NiAl, film, in (11-20) orientation,, slab thickness ca. 8 Å, Miller indices {110} referred to the underlying cubic lattice / rev-vdW-DF2 / D(E) averaged from about 0.2 eV below to about 0.2 eV above E_F: 0.587 states/eV per atom
3R-MoSSe (R3m, #160), two-dimensional structure, layer count 2 / WC (remark: doubtful) / ionisation energy: 4.51 eV
TiN, (0 0 1)-oriented surface, 8.4 Å thick layer / DFT (PBEsol) / E_surf: 1.56 J/m2
Sn3SiS8 (C2/m, #12), two-dimensional structure, layer count 2 / DFT-LDA / ionisation energy: 6.72 eV